{"formula": "aqueous SiF3-OSiH3 + F⁻ reaction (Si–O cleavage, SiO2 cluster model)", "case": "3 further explicit waters, etchant at 1 mol/L, associative path", "xc": "ωB97M-V/SMD//B3LYP-D4", "remark": "this method missed its lab check; no saddle was found, so a constrained structure stands in for it", "electronic energy of TS1 (Si–F bond formation) relative to the isolated reactants [kJ mol⁻¹]": -31.6}
{"formula": "aqueous SiF3-GeH3 + F⁻ reaction (Si–Ge cleavage, SiGe cluster model)", "case": "3 further explicit waters, etchant at 1 mol/L, associative path", "xc": "ωB97M-V/SMD//B3LYP-D4", "remark": "this method missed its lab check; no saddle was found, so a constrained structure stands in for it", "electronic energy of TS1 (Si–F bond formation) relative to the isolated reactants [kJ mol⁻¹]": -25.5}
{"formula": "aqueous Si-Si bond oxidation reaction Si(SiH3)F2-SiH3 + H2SO5 (cluster model of silicon)", "case": "3 further explicit waters, etchant at 1 mol/L, its parts already together, multistep oxidation", "xc": "ωB97M-V/SMD//B3LYP-D4", "remark": "this method missed its lab check", "ΔE_elec of TS1 (Si–O formation, H transfer) vs. separated reactants [kJ mol⁻¹]": 4.5, "electronic energy of the intermediate (IM, adduct) relative to the separated-reactant asymptote [kJ mol⁻¹]": 4.0, "electronic energy of the second transition state relative to the separated reactants (Si-O forms, Si-Si breaks, O-O breaks and H transfer) [kJ/mol]": 14.9, "product complex (PC) electronic energy relative to infinitely separated reactants [kJ mol⁻¹]": -594.3}